Task: estimate the rev-vdW-DF2 result for the band of the umbrella of GeH3 bonded to Ge (2 modes per cell) at the reacting site after the step Ge2H6(g) → GeH3* + GeH3* (at the two atoms of one dimer (bare Ge and bare Ge)) on otherwise H-covered Si(001)-2×1 (2.4 nm² cell) (remark: the product may have lower forms).
Answer: intensity-weighted band centre (harmonic) 739 cm^-1

Task: estimate the HSE06 at r2SCAN's lattice result for B on Si's site next to interstitial Na in α-quartz SiO2 (P3221) (charge +1, C1 symmetry, local vibrational mode: the 2nd highest of 4) (remark: its lab check passed, but had no case like this; may lie within the host's longitudinal optical band).
Answer: harmonic vibrational wavenumber 1323 cm^-1

Q: What does DFT (r2SCAN) give for C on N's site next to C on Si's site in beta-Si3N4 (P63/m) (charge +1, C1 symmetry, local vibrational mode: the 3rd highest of 4, in a phonon gap) (remark: its lab check passed, but had no case like this; the structure may be metastable in r2SCAN; less sure, as it changed much in a smaller cell; may lie within the host's longitudinal optical band)?
A: The harmonic vibrational wavenumber is 774 cm^-1 and the harmonic frequency with both ¹²C atoms of the defect replaced by ¹³C is 766 cm^-1.